HSE predicts that tetragonal Zn₃S₂Te (#119) has a calculated smallest direct gap of 2.190 eV.